Crystal & Case & Method & Remark & Result \\
\hline
clean Cu(111) & ordered monolayer of the amine C18H39N (R-NH2 → RNH2*, R = octadecyl) & BEEF-vdW on rev-vdW-DF2 geometries & not checked against measurements; a small difference, which magnifies errors & reaction energy per additional molecule as coverage goes from 3.64 to 4.55 nm⁻² (negative if favourable) -2.2 eV; reaction energy per additional molecule as coverage goes from 4.55 to 5.21 nm⁻² (negative if favourable) -1.1 eV \\
bare TiN(100) & ordered monolayer of the carboxylic acid C5H10O2 (R-COOH → RCOO* + ½ H2, R = butyl) & optB88-vdW on rev-vdW-DF2 geometries & not checked against measurements; a small difference, which magnifies errors & reaction energy per additional molecule as coverage goes from 3.20 to 3.74 nm⁻² (negative if favourable) -2.7 eV; reaction energy per additional molecule as coverage goes from 3.74 to 4.48 nm⁻² (negative if favourable) -3.0 eV \\
clean Ru(0001) & inhibitor layer of methanethiol (bound by MeSH → CH3S* + ½ H2), slab cell with a surface area of 1.57 nm² & RPBE//r2SCAN+rVV10 & r2SCAN+rVV10 missed its lab check on layers' densities and losses & mean reaction energy of the molecules added between 5.1 and 5.7 per nm² -0.20 eV; mean reaction energy of the molecules added between 5.7 and 6.3 per nm² -0.15 eV; mean reaction energy of the molecules added between 6.3 and 7 per nm² 0.92 eV \\
hydroxyl-covered (0001) plane of α-phase Al2O3 with 15.3 × 10¹⁴ bridging OH groups per cm² & ordered monolayer of the silanetriol C12H12O3Si (O-H* + R-Si(OH)3 → O-Si(OH)2R* + H2O, R = biphenyl-4-yl) & r2SCAN+rVV10 on rev-vdW-DF2 geometries & not checked against measurements; the silanes aren't cross-linked; a small difference, which magnifies errors & reaction energy per additional molecule as coverage goes from 3.41 to 5.11 nm⁻² (negative if favourable) 2.3 eV \\
clean W(110) & inhibitor layer of hexanethiol (bound by HexSH → C6H13S* + ½ H2), slab cell with a surface area of 1.48 nm² & optB88-vdW//r2SCAN+rVV10 & r2SCAN+rVV10 missed its lab check on layers' densities and losses & mean reaction energy of the molecules added between 0 and 0.7 per nm² -2.78 eV; mean reaction energy of the molecules added between 0.7 and 1.3 per nm² -2.98 eV; mean reaction energy of the molecules added between 1.3 and 2 per nm² -2.88 eV; mean reaction energy of the molecules added between 2 and 2.7 per nm² -2.89 eV; mean reaction energy of the molecules added between 2.7 and 3.4 per nm² -2.54 eV; mean reaction energy of the molecules added between 3.4 and 4 per nm² -3.05 eV \\
(001) face of bare monoclinic HfO2 & ordered monolayer of the phosphonic acid C11H25O4P (R-PO(OH)2 → RPO3H* + H*, R = 11-hydroxyundecyl, H* on a surface anion) & optB88-vdW on rev-vdW-DF2 geometries & not checked against measurements; a small difference, which magnifies errors; at one density or more, includes a rearrangement of the surface; at one density or more, protons moved, so the layer isn't quite the equation's product & reaction energy per additional molecule as coverage goes from 2.53 to 3.79 nm⁻² (negative if favourable) -4.6 eV \\
amorphous SiO2 with 4.1 OH/nm² & inhibitor layer of 3-hexyne (bound by hexyne + H* → C6H11*), slab cell with a surface area of 1.45 nm² & HSE06-D3(BJ)//r2SCAN+rVV10 & r2SCAN+rVV10 missed its lab check on layers' densities and losses; one patch of a glass that a learned potential made; the slab has a lower form; this layer may not form & mean reaction energy of the molecules added between 0 and 0.7 per nm² -1.77 eV; mean reaction energy of the molecules added between 0.7 and 1.4 per nm² -1.58 eV; mean reaction energy of the molecules added between 1.4 and 2.1 per nm² -1.54 eV; mean reaction energy of the molecules added between 2.1 and 2.8 per nm² -1.41 eV; mean reaction energy of the molecules added between 2.8 and 3.4 per nm² -1.22 eV; mean reaction energy of the molecules added between 3.4 and 4.1 per nm² -0.27 eV \\
Cu2O(100) with 5.6×10¹⁴ cm⁻² bridging OH (copper native oxide model) & inhibitor layer of 3-hexyne (bound by hexyne + H* → C6H11*), slab cell with a surface area of 1.43 nm² & HSE06-D3(BJ)//r2SCAN+rVV10 & r2SCAN+rVV10 missed its lab check on layers' densities and losses; this layer may not form & mean reaction energy of the molecules added between 0 and 0.7 per nm² -1.81 eV; mean reaction energy of the molecules added between 0.7 and 1.4 per nm² -1.88 eV; mean reaction energy of the molecules added between 1.4 and 2.1 per nm² -1.94 eV; mean reaction energy of the molecules added between 2.1 and 2.8 per nm² -1.57 eV; mean reaction energy of the molecules added between 2.8 and 3.5 per nm² -0.59 eV \\
amorphous TiO2 with 4.1 OH per nm² & inhibitor layer of 3-hexyne (bound by hexyne + H* → C6H11*), 1.46 nm² cell & optB88-vdW//r2SCAN+rVV10 & r2SCAN+rVV10 missed its lab check on layers' densities and losses; one patch of a glass that a learned potential made; sensitive to the site & mean reaction energy of the molecules added between 0 and 0.7 per nm² -2.06 eV; mean reaction energy of the molecules added between 0.7 and 1.4 per nm² -1.82 eV; mean reaction energy of the molecules added between 1.4 and 2 per nm² -1.85 eV; mean reaction energy of the molecules added between 2 and 2.7 per nm² -1.72 eV; mean reaction energy of the molecules added between 2.7 and 3.4 per nm² -1.34 eV \\
Si(100)-(2×1), with one Cl on each dimer atom & inhibitor layer of butanethiol (bound by BuSH + Cl* → C4H9S* + HCl), 1.18 nm² cell & optB88-vdW//r2SCAN+rVV10 & r2SCAN+rVV10 missed its lab check on layers' densities and losses; this layer may not form & mean reaction energy of the molecules added between 5.1 and 5.9 per nm² 0.38 eV \\
(001) face of bare monoclinic WO3 & ordered monolayer of the phosphonic acid C4H11O3P (R-PO(OH)2 → RPO3H* + H*, R = butyl, H* on a surface anion) & BEEF-vdW on rev-vdW-DF2 geometries & not checked against measurements; a small difference, which magnifies errors; at one density or more, protons moved, so the layer isn't quite the equation's product & reaction energy per additional molecule as coverage goes from 1.84 to 3.69 nm⁻² (negative if favourable) -1.2 eV \\
bare Co(0001) & ordered monolayer of the amine C8H19N (R-NH2 → RNH2*, R = octyl) & rev-vdW-DF2 & not checked against measurements; a small difference, which magnifies errors & reaction energy per additional molecule as coverage goes from 3.81 to 4.76 nm⁻² (negative if favourable) -1.2 eV; reaction energy per additional molecule as coverage goes from 4.76 to 5.44 nm⁻² (negative if favourable) -0.7 eV \\
clean Mo(110) & ordered monolayer of the alkyne C12H5F17 (R-C≡CH → RCC* + ½ H2, R = 1H,1H,2H,2H-perfluorodecyl) & rev-vdW-DF2 & not checked against measurements; a small difference, which magnifies errors & reaction energy per additional molecule as coverage goes from 2.38 to 2.86 nm⁻² (negative if favourable) -3.9 eV; reaction energy per additional molecule as coverage goes from 2.86 to 3.58 nm⁻² (negative if favourable) -4.3 eV \\